compound  symmetry  case  functional  remark  workfunction [eV]
Co₃Sc₂Si  P6₃/mmc  (101̄0) facet, 8.6 Å thick  HISS  doubtful  3.61
InRh₂Ta₂  -  (001) film, approximately 8 Å thick, indexed in the ordered unit cell, with Mo on the outermost Ta sites  MS-PBEl  -  4.18
Au₂Sc₂Zn₃  C2/m  (100) facet, 13.2 Å thick  DFT-r2SCAN  -  3.74
CuSb₂Y  P4/nmm  (100) facet, 4.3 Å thick  DFT-r2SCAN  doubtful  4.33
Mo₄TaTi₂W₂  C2/m  (001) facet, 13.4 Å thick  DFT-r2SCAN  -  4.58
AlLi₂Pt  F4̄3m  (110) facet, 10.6 Å thick  r2SCAN+SOC  -  3.80
Au₈Mg₂Pd  C2/m  (110) facet, 11.6 Å thick  DFT-HSE06  -  4.36
Co₂Ga₂Ge  P3̄m1  (101̄0) facet, 10.2 Å thick  HISS+SOC  doubtful: the cells may be in different spin or electronic states, so their differences needn't come from the stated change  4.39
TiNbMo4Ru2  R-3m  (11-20) surface, 6.6 Å film  DFT-PBEsol  -  4.68
hexagonal OZr  -  (101̄1) facet, 5.2 Å thick  DFT (LDA)  -  3.51
NbV2C2  R-3m  (11-20) surface, 10.5 Å film  DFT (LDA)  -  3.62
SrTl  Pm3̄m  (110) facet, 8.5 Å thick  r2SCAN+D3(BJ)  -  3.23